We ran r2SCAN+U on manganese titanium oxide (MnTiO4) (space group I-4m2) and found that its other spins edge below the valence band top is 0.12 eV and its other spins edge above the conduction band bottom is 1.74 eV.
When P (space group Pm) is calculated with r2SCAN+rVV10, the electron effective mass is 0.69 electron masses. Measurements on P (black phosphorus, Cmce) find an electron mass of 0.33 m_e (single crystal, cyclotron mass, field perpendicular to ac plane, 10.4 meV, cyclotron resonance).